Calculated properties

[ωB97M-V/C-PCM//B3LYP-D4] cleavage of the Si-N bond in SiF3-NHSiH3 (a Si3N4 model cluster) by aqueous F⁻, no further explicit waters, etchant at 1 mol/L, associative path (remark: this method missed its lab check; the change with temperature is unreliable; rough, as its top isn't a saddle; with so few waters the separated reactants lie too high, so the etchant seems too reactive; ωB97M-V's Si-N barriers are far below those from measured etch rates): log10 k (Eyring, per bond, k in s⁻¹, 80 °C, 1 M etchant) = -18.9
[r²SCAN ΔSCF on r²SCAN+rVV10 geometries] clean TiN(100) slab, F atom (in C4F5; bonded to C; one of 4 alike) of reacted hexafluorobutadiene (split into C4F5 (on Ti) and F (on Ti)), surface concentration Γ = 0.86 nm⁻² (remark: its lab check passed, but had no case like this; other products may be lower; the hole is probably overscreened in this small cell; a charge-transfer final state, so the main line may lie higher): F 1s XPS peak position on a Fermi-referenced binding-energy scale calibrated with one measured line = 688.69 eV